- amorphous indium gallium zinc oxide with an atomic ratio of In:Ga:Zn = 3:2:1, O atom (bonded to 4 In; 3.24 Å from the defect) at interstitial H (charge +1; as a hydroxyl; nearest metals Ga at 2.4 Å, Ga at 2.6 Å, Ga at 2.6 Å, In at 2.6 Å and In at 2.9 Å): r2SCAN meta-GGA (remark: not checked against measurements; a learned potential made the glass; without the cell's charged background, about 0.2 eV higher per unit of positive charge; with the core hole its sign may differ) initial-state O 1s binding energy relative to the average for oxygen in the defect-free film -0.12 eV, O 1s binding energy shift without final-state effects, relative to the same atom in the absence of the defect 0.13 eV
- amorphous form of Ga$_2$O$_3$, O atom (bonded to 3 Ga; 2.09 Å from the defect) at an O vacancy (charge 0; the missing O was bonded to 4 Ga; nearest metals Ga at 2.0 Å, Ga at 2.1 Å, Ga at 2.3 Å, Ga at 2.3 Å and Ga at 3.1 Å): r2SCAN meta-GGA (remark: not checked against measurements; a learned potential made the glass; with the core hole its sign may differ) initial-state O 1s binding energy relative to the average for oxygen in the defect-free film 0.19 eV, O 1s binding energy shift without final-state effects, relative to the same atom in the absence of the defect 0.87 eV
- indium gallium oxide (amorphous, 2 In per 1 Ga), O atom (bonded to 2 In and 1 Ga; 2.86 Å from the defect) at interstitial H (charge -1; as a hydroxyl; nearest metals In at 2.5 Å, Ga at 2.6 Å, In at 2.6 Å, In at 2.7 Å and In at 3.3 Å): r2SCAN meta-GGA (remark: not checked against measurements; a learned potential made the glass; metals trap two of the electrons, and in HSE06 such forms are almost never as stable as charge +1; without the cell's charged background, about 0.2 eV higher per unit of positive charge; with the core hole its sign may differ) initial-state O 1s binding energy relative to the average for oxygen in the defect-free film -0.62 eV, O 1s binding energy shift without final-state effects, relative to the same atom in the absence of the defect -0.13 eV
- amorphous indium gallium zinc oxide with an atomic ratio of In:Ga:Zn = 1:4:1, O atom (bonded to 2 Ga and 1 Zn; 3.31 Å from the defect) at an O vacancy holding two H (charge +2; as one H on metal and a hydroxyl; the missing O was bonded to 2 Ga and 1 Zn; nearest metals Ga at 1.9 Å, Ga at 2.2 Å, Zn at 2.6 Å, Ga at 3.0 Å and Ga at 3.6 Å): r2SCAN meta-GGA (remark: not checked against measurements; a learned potential made the glass; without the cell's charged background, about 0.2 eV higher per unit of positive charge; with the core hole its sign may differ) initial-state O 1s binding energy relative to the average for oxygen in the defect-free film 0.56 eV, O 1s binding energy shift without final-state effects, relative to the same atom in the absence of the defect 0.07 eV
- indium gallium oxide (amorphous, 1 In per 2 Ga), O atom (bonded to 2 In and 1 Ga; 3.87 Å from the defect) at interstitial H (charge +1; as a hydroxyl; nearest metals Ga at 2.2 Å, Ga at 2.4 Å, Ga at 2.7 Å, Ga at 2.7 Å and Ga at 2.8 Å): r2SCAN meta-GGA (remark: not checked against measurements; a learned potential made the glass; includes a lasting rearrangement of the glass; without the cell's charged background, about 0.2 eV higher per unit of positive charge; with the core hole its sign may differ) initial-state O 1s binding energy relative to the average for oxygen in the defect-free film 0.12 eV, O 1s binding energy shift without final-state effects, relative to the same atom in the absence of the defect 0.05 eV
- gallium zinc oxide (amorphous, 5 Ga per 1 Zn), O atom (bonded to 3 Ga; 2.67 Å from the defect) at an O vacancy with one H 2.8 Å away (charge -1; as H on metal; the missing O was bonded to 3 Ga; the metals nearest to the vacant site are Ga at 1.5 Å, Ga at 1.6 Å, Ga at 2.3 Å, Ga at 2.9 Å and Ga at 3.1 Å): r2SCAN meta-GGA (remark: not checked against measurements; a learned potential made the glass; metals trap two of the electrons; without the cell's charged background, about 0.2 eV higher per unit of positive charge; with the core hole its sign may differ) initial-state O 1s binding energy relative to the average for oxygen in the defect-free film 0.05 eV, O 1s binding energy shift without final-state effects, relative to the same atom in the absence of the defect 0.23 eV
- gallium zinc oxide (amorphous, 1 Ga per 1 Zn), O atom (bonded to 2 Ga and 2 Zn; 3.80 Å from the defect) at an O vacancy (charge +2; the missing O was bonded to 1 Ga and 2 Zn; nearest metals Zn at 1.9 Å, Ga at 2.4 Å, Zn at 2.4 Å, Ga at 2.7 Å and Zn at 2.8 Å): r2SCAN meta-GGA (remark: not checked against measurements; a learned potential made the glass; without the cell's charged background, about 0.2 eV higher per unit of positive charge; with the core hole its sign may differ) initial-state O 1s binding energy relative to the average for oxygen in the defect-free film 0.89 eV, O 1s binding energy shift without final-state effects, relative to the same atom in the absence of the defect 0.54 eV
- amorphous In-Zn oxide (In:Zn = 1:5), O atom (bonded to 4 Zn; 2.86 Å from the defect) at an O vacancy holding one H (charge +1; as H on metal; the missing O was bonded to 2 In and 2 Zn; nearest metals Zn at 2.0 Å, In at 2.2 Å, Zn at 2.3 Å, In at 2.4 Å and In at 2.8 Å): r2SCAN meta-GGA (remark: not checked against measurements; a learned potential made the glass; without the cell's charged background, about 0.2 eV higher per unit of positive charge; with the core hole its sign may differ) initial-state O 1s binding energy relative to the average for oxygen in the defect-free film 0.20 eV, O 1s binding energy shift without final-state effects, relative to the same atom in the absence of the defect 0.27 eV
- amorphous indium gallium zinc oxide with an atomic ratio of In:Ga:Zn = 2:3:1, O atom (bonded to 2 In and 2 Zn; 3.04 Å from the defect) at an O vacancy (charge +2; the missing O was bonded to 1 In and 2 Ga; nearest metals Ga at 2.3 Å, Ga at 2.4 Å, In at 2.6 Å, Zn at 2.8 Å and Ga at 3.1 Å): r2SCAN meta-GGA (remark: not checked against measurements; a learned potential made the glass; includes a lasting rearrangement of the glass; without the cell's charged background, about 0.2 eV higher per unit of positive charge; with the core hole its sign may differ) initial-state O 1s binding energy relative to the average for oxygen in the defect-free film 0.11 eV, O 1s binding energy shift without final-state effects, relative to the same atom in the absence of the defect 0.18 eV
- gallium zinc oxide (amorphous, 1 Ga per 5 Zn), O atom (bonded to 1 Ga and 3 Zn; 2.83 Å from the defect) at an O vacancy holding two H (charge 0; as two H on metals; the missing O was bonded to 1 Ga and 3 Zn; nearest metals Ga at 1.6 Å, Zn at 2.1 Å, Zn at 2.2 Å, Zn at 3.0 Å and Zn at 3.5 Å): r2SCAN meta-GGA (remark: not checked against measurements; a learned potential made the glass; includes a lasting rearrangement of the glass; with the core hole its sign may differ) initial-state O 1s binding energy relative to the average for oxygen in the defect-free film 0.03 eV, O 1s binding energy shift without final-state effects, relative to the same atom in the absence of the defect 0.14 eV
- gallium zinc oxide (amorphous, 2 Ga per 1 Zn), O atom (bonded to 2 Ga and 1 Zn; 2.99 Å from the defect) at interstitial H (charge -1; as H on metal; nearest metals Ga at 1.6 Å, Zn at 2.5 Å, Zn at 3.0 Å, Zn at 3.1 Å and Zn at 3.2 Å): r2SCAN meta-GGA (remark: not checked against measurements; a learned potential made the glass; usually not the lowest form at this charge; without the cell's charged background, about 0.2 eV higher per unit of positive charge; with the core hole its sign may differ) initial-state O 1s binding energy relative to the average for oxygen in the defect-free film 0.38 eV, O 1s binding energy shift without final-state effects, relative to the same atom in the absence of the defect 0.26 eV
- amorphous InGaZnO4 (cooled at 270 K/ps), O atom (bonded to 2 In and 1 Ga; 3.42 Å from the defect) at interstitial H (charge +1; as a hydroxyl; nearest metals Zn at 2.6 Å, In at 2.6 Å, In at 2.7 Å, Zn at 2.9 Å and Ga at 3.2 Å): r2SCAN meta-GGA (remark: not checked against measurements; a learned potential made the glass; includes a lasting rearrangement of the glass; without the cell's charged background, about 0.2 eV higher per unit of positive charge; with the core hole its sign may differ) initial-state O 1s binding energy relative to the average for oxygen in the defect-free film 0.62 eV, O 1s binding energy shift without final-state effects, relative to the same atom in the absence of the defect 0.14 eV